Calculated properties

orthorhombic Cu1 Gd1 Ra1 Se3 in Cmcm
functional: r²SCAN+rVV10
main component V$_{zz}$ of the EFG tensor at Ra: -5.24 ×10²¹ V/m²
Ra quadrupolar asymmetry parameter η$_Q$: 0.58
main component V$_{zz}$ of the EFG tensor at Gd: 3.14 ×10²¹ V/m²
Gd quadrupolar asymmetry parameter η$_Q$: 0.70
Gd NQCC (absolute value): 96.6 MHz
maximum gadolinium nuclear quadrupole resonance (NQR) frequency: 52.1 MHz

CaNiRuGa$_2$ in I$\bar{4}$m2, no. 119
functional: DFT (r2SCAN)
Ni NQCC (absolute value): 5.53 MHz
maximum nickel nuclear quadrupole resonance (NQR) frequency: 2.76 MHz
main component V$_{zz}$ of the EFG tensor at Ru: 5.05 ×10²¹ V/m²
Ru quadrupolar asymmetry parameter η$_Q$: 0.00
Ru NQCC (absolute value): 56.1 MHz
maximum ruthenium nuclear quadrupole resonance (NQR) frequency: 16.8 MHz

UPdSb in P6$_3$/mmc, no. 194, 121Sb Mössbauer spectrum
functional: DFT (r2SCAN)
δ(Sb) relative to InSb: 2.03 mm/s
quadrupole coupling eQV_zz at the Sb site: 4.11 mm/s
main component V$_{zz}$ of the EFG tensor at Sb: -9.39 ×10²¹ V/m²
Sb quadrupolar asymmetry parameter η$_Q$: 0.06

Hf5Rh4Cu in P4/mmm
functional: DFT (r2SCAN)
ρλ product along the least favorable axis: 24.6 ×10⁻¹⁶ Ω m²

La$_2$Pt$_3$SnGe$_4$ in P$\bar{4}$m2, no. 115
functional: DFT (r2SCAN)
Pt–Ge nearest-neighbor distance: 2.45 Å
Sn–Ge nearest-neighbor distance: 2.71 Å
La–Ge nearest-neighbor distance: 3.32 Å

ZrIr$_7$ in Fm$\bar{3}$m, no. 225
functional: DFT (r2SCAN)
Drude plasma frequency: 7.20 eV
rms Fermi velocity ⟨v_F²⟩^(1/2): 7.04 ×10⁵ m/s
resistivity–mean free path product (ρλ): 7.26 ×10⁻¹⁶ Ω m²

Nb4Zn2C in Fd-3m
functional: DFT (r2SCAN)
Nb 4d PDOS at E$_F$ (states/eV/Nb atom): 0.73
Zn 3d PDOS at E$_F$ (states/eV/Zn atom): 0.028
C 2p PDOS at E$_F$ (states/eV/C atom): 0.12

Ca2Pt3AgSn4 in P-4m2
functional: DFT (r2SCAN)
average Bader volume of Ca: 15.2 Å^3
average Bader volume of Pt: 28.5 Å^3
average Bader volume of Ag: 21.9 Å^3
average Bader volume of Sn: 22.3 Å^3

Mg(NO3)3 in Cc
functional: DFT (r2SCAN)
ρλ product along the least favorable axis: 807 ×10⁻¹⁶ Ω m²
current spin polarization: -100 %

BaMgSb2 in P4/nmm
functional: r²SCAN+rVV10
unscreened plasma energy of the conduction electrons: 4.14 eV
minimum Drude plasma frequency over polarization directions: 0.12 eV
first (lowest) plasmon energy: 1.72 eV
interband transition threshold: 0.39 eV
energy width of the transparent range above the plasmon: 0.00 eV
solar absorptivity of the opaque material: 56 %

benavidesite (Pb$_4$MnSb$_6$S$_{14}$)
functional: DFT (r2SCAN)
44 component of the elastic stiffness tensor in Voigt notation: 19.7 GPa
55 component of the elastic stiffness tensor in Voigt notation: 17.6 GPa
66 component of the elastic stiffness tensor in Voigt notation: 9.2 GPa
15 component of the elastic stiffness tensor in Voigt notation: 5.2 GPa
25 component of the elastic stiffness tensor in Voigt notation: 1.6 GPa
35 component of the elastic stiffness tensor in Voigt notation: 0.0 GPa

CuInTiS4 in Imma
functional: DFT (r2SCAN)
shear modulus G: 36.3 GPa
Young's modulus E: 95.4 GPa
Poisson coefficient: 0.31
ρ: 4.33 g/cm^3
bulk modulus: 85.6 GPa
universal anisotropy index (5G_V/G$_R$ + K$_V$/K$_R$ − 6): 0.36

LiSrPd in P4/nmm, no. 129
functional: DFT (r2SCAN)
calculated electronic band gap: 0.00 eV

CsLiMoBr6 in C2
functional: r²SCAN+U+rVV10
main component V$_{zz}$ of the EFG tensor at Cs: -6.50 ×10²¹ V/m²
Cs quadrupolar asymmetry parameter η$_Q$: 0.13
Cs NQCC (absolute value): 0.539 MHz
maximum cesium nuclear quadrupole resonance (NQR) frequency: 0.115 MHz
main component V$_{zz}$ of the EFG tensor at Li: 0.026 ×10²¹ V/m²
Li quadrupolar asymmetry parameter η$_Q$: 0.46

hexagonal InGaO$_3$ in P6$_3$/mmc, no. 194
functional: DFT (r2SCAN)
number of electrons in occupied 5s states per In atom: 0.5
occupied In 5s band center relative to the valence band maximum: -4.49 eV
number of electrons in occupied 5p states per In atom: 0.7
occupied In 5p band center relative to the valence band maximum: -2.81 eV
number of electrons in occupied 4s states per Ga atom: 0.5
occupied Ga 4s band center relative to the valence band maximum: -5.70 eV

PbAmF7 in P21
functional: hybrid DFT (HSE06)
calculated minimum direct energy gap: 1.96 eV

BaAuZn$_2$Sn in I4mm, no. 107
functional: DFT (r2SCAN)
shear modulus G: 25.5 GPa
Young's modulus E: 66.9 GPa
Poisson coefficient: 0.31
ρ: 8.04 g/cm^3
bulk modulus: 59.1 GPa
universal anisotropy index (5G_V/G$_R$ + K$_V$/K$_R$ − 6): 0.56

CrCoIr$_2$ in Cmcm, no. 63
functional: DFT (r2SCAN)
average Bader volume of Cr: 9.1 Å^3
average Bader volume of Co: 9.9 Å^3
average Bader volume of Ir: 16.7 Å^3

Cu$_2$HfIn in Fm$\bar{3}$m, no. 225
functional: DFT (r2SCAN)
average interband ε₂ between 800 and 2500 nm: 9.2

CrFeCoNi in Pm, no. 6
functional: DFT (r2SCAN)
saturation magnetic polarisation J$_s$: 0.35 T
spin polarisation at the Fermi level: -35 %
expt.: CrFeCoNi (phase not stated): saturation magnetisation 0.2 T (50 K)

BaSr$_2$Pt in Cmcm, no. 63
functional: r²SCAN+rVV10
width of the hyperbolic frequency range: 0.00 eV
average interband ε₂ between 800 and 2500 nm: 28

Ti$_3$VFe$_8$ in R3m, no. 160
functional: DFT (r2SCAN)
remark: metallic, and in good metals electrons carry most of the heat
Pugh's ratio B/G: 1.72
speed of longitudinal sound waves: 6.14 km/s
transverse sound velocity: 3.51 km/s
Debye velocity: 3.90 km/s
T$_D$: 493 K
κ$_{min}$: 1.3 W/mK

CaAl2Si2-type BaMg$_2$As$_2$
functional: r²SCAN+rVV10
shear modulus G: 37.4 GPa
Young's modulus E: 90.1 GPa
Poisson coefficient: 0.20
ρ: 4.17 g/cm^3
bulk modulus: 50.8 GPa
universal anisotropy index (5G_V/G$_R$ + K$_V$/K$_R$ − 6): 0.22

Pm6NiBr10 in P-1
functional: r²SCAN+rVV10
remark: 4f levels left out
calculated electronic band gap: 0.33 eV